compound & system & functional & remark & result \\
\hline
the reaction Hf(NH3)I* → HfI* + NH3* on Hf/N-terminated HfN(100) & - & optB88-vdW//rev-vdW-DF2 & this method puts whole depositions too far uphill & reaction energy relative to isolated adsorbed species, without coadsorbate interactions 0.07 eV \\
the reaction CH3NH* → CH3* + NH* on Pt(111) & - & RPBE//rev-vdW-DF2 & not checked against measurements & reaction energy relative to isolated adsorbed species, without coadsorbate interactions -0.16 eV \\
CH3CH2CCHCCHCH(ads) → CH3CHCCHCCHCH(ads) + H(ads) on CoSi2(110) with mixed Co/Si termination & - & r2SCAN+rVV10//rev-vdW-DF2 & not checked against measurements & reaction energy relative to isolated adsorbed species, without coadsorbate interactions -0.03 eV \\
surface reaction Ti(CH3)Cl2* → TiCl2* + CH3* on C54 TiSi2(131) (Si/Ti termination, a < b < c setting) & - & RPBE//rev-vdW-DF2 & this method puts whole depositions too far uphill & reaction energy relative to isolated adsorbed species, without coadsorbate interactions -0.07 eV \\
reaction Al(acac)(CH3)2* → Al(acac)(CH3)* + CH3* on Al/Cu-terminated η2-CuAl(001) (axes b < c < a) & acac: acetylacetonate & r2SCAN+rVV10//rev-vdW-DF2 & this method puts whole depositions too far uphill & reaction energy relative to isolated adsorbed species, without coadsorbate interactions -0.46 eV \\
the reaction TaI2* → TaI* + I* on Al-terminated Al3Ta(110) precovered with 17.2 Al per nm² & 1.4 nm² cell & r2SCAN+rVV10//rev-vdW-DF2 & this method puts whole depositions too far uphill; the surface itself rearranges; an adsorbed state may be short-lived; the products may have a lower form, or attract & reaction energy relative to isolated adsorbed species, without coadsorbate interactions 0.36 eV \\
3C-SiC(001)-2×1 with H on all other surface sites & reaction NH2* → NH* + H* (decomposition of an adsorbed fragment; the group's H moves to a surface Si atom that is bonded to its site) at the two atoms of one dimer (Si-NH2 and bare Si), in-plane supercell area 1.52 nm² & r2SCAN+rVV10 & not checked against measurements; other bonds change too; the reference surface relaxed to a lower form & ΔrE 1.86 eV \\
adsorbate-free GaN(10-10) & reaction Si2H6(g) → SiH3* + SiH3* (dissociative adsorption; SiH3 goes to the Ga atom and SiH3 to the N atom) at two bonded surface atoms (bare Ga and bare N), in-plane supercell area 1.32 nm² & HSE06-D3(BJ)//r2SCAN+rVV10 & not checked against measurements & reaction energy relative to the separated reactants -3.08 eV \\